PBEsol ΔSCF on r²SCAN+rVV10 geometries predicts that a surface Si atom (bonded to 3 O, and to Si of the adsorbate; 3.3 Å below the adsorbate-free surface's top heavy atom) beside reacted SiCl2 (inserted into a surface Si-O bond) on amorphous SiO2 with 4.1 OH per nm² (coverage 0.69 per nm²) (remark: its lab check passed, but had no case like this; one small patch, and a learned potential made the glass; the surface is metastable, as it has a lower form; other products may be lower) has a Si 2p3/2 core ionization energy (relative to the vacuum level of the surface with no adsorbate, calibrated using one experimental peak) of 108.06 eV and a Si 2p3/2 core-level shift with respect to the substrate line of -0.52 eV.

r²SCAN ΔSCF on r²SCAN+rVV10 geometries gives a surface Si atom (bonded to 3 Si, and to F of the adsorbate; 0.3 Å below the adsorbate-free surface's top heavy atom; one of 3 alike) beside reacted SF4 (split into FS (on Si) and 3 × F (on Si)) on clean Si(100)-p(2×2) with buckled dimers (surface coverage 0.85 nm⁻²) (remark: its lab check passed, but had no case like this; other products may be lower) a Si 2p3/2 core ionization energy (relative to the vacuum level of the surface with no adsorbate, calibrated using one experimental peak) of 105.26 eV, a Si 2p3/2 core-level shift with respect to the substrate line of 1.01 eV, a Si 2p3/2 CLS in the initial-state approximation, relative to the substrate peak of 0.64 eV and a Si 2p3/2 XPS shift due to final-state effects, measured from the substrate's own peak of 0.37 eV.